Simulation summary

According to DFT (LDA), monoclinic Ba₂CaNbO₆ in C2/m has a calculated energy gap of 0.00 eV.
According to DFT-r2SCAN, MnPt2Al4 in R-3m (remark: doubtful) has a formation energy per atom of -0.90 eV per atom.
At the optB88-vdW level, substitutional Pt on the Ir site in monoclinic Ca₂La₂Ir in P2/m (1/6 substitution) (remark: doubtful: it includes the strain energy of another functional's geometry) shows a substitutional energy of -0.69 eV.
At the optB88-vdW level, the (100) tetragonal PdZn₃ surface in I4/mmm (3.7 Å thick film) shows a workfunction of 4.47 eV.
At the DFT-r2SCAN level, orthorhombic Ag₁₂SnSb₃ in Fmm2 shows a cell volume per atom of 19.3 Å3/atom.
According to DFT-PBEsol, tetragonal TaMnIrRh in I4̄m2 has a D(E) averaged from about 0.4 eV below to about 0.4 eV above EF of 0.845 states/eV per atom and a largest on-site spin moment of 2.711 μB.
At the MEAM (force field) level, the (101̄0) trigonal MnFe surface in P3̄m1 (8.5 Å thick film) shows a surface energy per unit area of 1.75 J/m^2.
At the PBE0-1/3 level, a neutral Se vacancy (next to 2 Al and 1 Ga) in monoclinic GaAlSSe₂ in Cc (30-atom supercell) shows a calculated widest gap in the density of states around EF of 4.048 eV and a calculated energy gap between occupied and unoccupied states of 4.048 eV.
At the r2SCAN+rVV10 level, trigonal SrRhO₆I in P312 shows a me* of 0.92 mₑ.
According to DFT-HSE06, a two-dimensional (2D) nanosheet of triclinic AuCoF₆ in P1̄ (3L) has a VBM depth below vacuum of 10.21 eV.
According to DFT-PBEsol, the (112̄0) hexagonal V₂CGe surface in P6₃/mmc (5.9 Å thick film) has a calculated energy gap of 0.00 eV. As measured, bulk V2CGe (MAX phase, P63/mmc) has a band gap of 0 eV (a metal, no gap).
According to HSE06+D3, a two-dimensional (2D) nanosheet of monoclinic ordered PtS₁.₅Se₀.₅ in Cm (2L) has a calculated minimum direct band gap of 1.959 eV.